First-principles data

crystal	space group	system	method	result
Rh5Cu3	Cmmm	on the lattice of Pt5Cu3	WC	density of states within about 0.2 eV of the Fermi level 1.584 states/eV per atom
tetragonal Bi2 O1 Sc2	No. 123	P = 8 GPa	WC	density of states within about 0.2 eV of the Fermi level 0.780 states/eV per atom
rhombohedral Si4 Zr5	No. 166	(0001) plane strained biaxially by +1.5%	WC	density of states within about 0.2 eV of the Fermi level 0.372 states/eV per atom
YCu	Cmcm	-	BEEF-vdW	density of states within about 0.2 eV of the Fermi level 0.906 states/eV per atom; mean Fermi velocity 3.001 10⁵ m/s